Simulation summary

| formula | space group | case | theory | result |
|---|---|---|---|---|
| Zr3Nb2CN4 | Cm | - | DFT-PBEsol | density of electronic states g(E) within roughly 0.4 eV on either side of the Fermi level 0.346 states/eV per atom |
| hexagonal NbV2 | P6_3/mmc | - | WC | density of electronic states g(E) within roughly 0.4 eV on either side of the Fermi level 1.051 states/eV per atom |
| gamma′-Fe3NiN | - | - | DFT-PBEsol | density of electronic states g(E) within roughly 0.4 eV on either side of the Fermi level 1.114 states/eV per atom; spin polarization ratio near the Fermi energy -43.17 %; VRH shear modulus G 74.84 GPa; modulus of elasticity (Hill average) 193.0 GPa; stiffness matrix element C11 286.4 GPa; stiffness matrix element C12 86.13 GPa |
| monoclinic TlAuSe | C2/m | bismuth at the selenium position (Bi_Se), 1/12 substitution | DFT-HSE06 | density of electronic states g(E) within roughly 0.4 eV on either side of the Fermi level 0.090 states/eV per atom |